formula & symmetry & theory & remark & highest phonon wavenumber at q = 0 (without LO–TO splitting) [1/cm] \\
\hline
barium calcium tantalum selenide Ba$_2$CaTaSe$_6$ & C2/m & SevenNet-0 (machine-learned potential) & without LO-TO splitting & 226 \\